DFT results

r²SCAN+rVV10 run on α-titanium nitride iodide (Pmmn) finished: hydrostatic pressure coefficient of the energy gap = -28.8 meV/GPa, calculated derivative of the band gap with respect to ln V = 0.94 eV, calculated change in the smallest direct energy gap per unit volumetric strain = 0.94 eV, modulus of hydrostatic compression = 32.6 GPa
DFT (r2SCAN) run on Rb3MgH5 (I4/mcm) finished: hydrostatic pressure coefficient of the energy gap = -49.1 meV/GPa, calculated derivative of the band gap with respect to ln V = 0.69 eV, calculated change in the smallest direct energy gap per unit volumetric strain = 1.16 eV, modulus of hydrostatic compression = 14.0 GPa
r²SCAN+U run on Sr2CrMoO6 (C2/m) finished: hydrostatic pressure coefficient of the energy gap = -3.7 meV/GPa, calculated derivative of the band gap with respect to ln V = 0.66 eV, calculated change in the smallest direct energy gap per unit volumetric strain = 0.66 eV, volume dependence of the magnetic moment, ∂ln m/∂ln V = 0.38, modulus of hydrostatic compression = 178 GPa
DFT (r2SCAN) run on AgAsS (Pnma) finished: hydrostatic pressure coefficient of the energy gap = 9.2 meV/GPa, calculated derivative of the band gap with respect to ln V = -0.48 eV, calculated change in the smallest direct energy gap per unit volumetric strain = -1.84 eV, modulus of hydrostatic compression = 51.9 GPa